Within rev-vdW-DF2, the reaction MoO2(acac)2* → MoO2(CH3C(O)CC(CH3)O)(acac)* + H* on Mo(110) precovered with 1.7 acac per nm² (1.75 nm² cell, acac: acetylacetonate) (remark: this method missed its lab check on clean surfaces' barriers; the barrier may be too high, as the path starts above the reactants' lowest state; the layer rearranges into a higher form than its reference, and a lower one may exist; the search may have missed a lower arrangement of the layer) is found to have an activation barrier from the adsorbed reactant of 0.92 eV, an energy of the transition state relative to the gas-phase reactant of -4.52 eV and an energy of the transition state less that on the clean surface, both relative to the gas of 0.88 eV.

Within optB88-vdW//rev-vdW-DF2, the reaction CH3CH(CH3)OH* → CH3C(CH3)OH* + H* on Rh(111) precovered with 3.0 CH2CHCH2 per nm² (1.01 nm² cell) (remark: the same calculation in rev-vdW-DF2 missed its lab check on clean surfaces' barriers) is found to have an activation barrier from the adsorbed reactant of 1.19 eV and an energy of the transition state relative to the gas-phase reactant of 0.39 eV.

the reaction Ir(cod)(Cp)* → Ir(cod)* + (Cp)* on Ir(100) (cod: 1,5-cyclooctadiene) was studied in RPBE//rev-vdW-DF2 (remark: DFT didn't follow the whole path), where its activation barrier from the adsorbed reactant equals 0.19 eV and its energy of the transition state relative to the gas-phase reactant equals 0.12 eV.

Within rev-vdW-DF2, HCOOH(a) → COOH(a) + H(a) on Ru(10-15) precovered with 2.2 trimethylenemethane/nm² (1.35 nm² cell, tmm: trimethylenemethane) (remark: this method missed its lab check on clean surfaces' barriers; the layer rearranges into a lower form than its reference; an adsorbed state may be short-lived; the layer has a lower arrangement that the search missed; the barrier may be too high, as the path starts above the reactants' lowest state; counts from the reactant's rearranged layer; the top may be too high, as its layer is in a higher form than the reactant's; the search may have missed a lower arrangement of the layer) is found to have an activation barrier from the adsorbed reactant of 0.57 eV.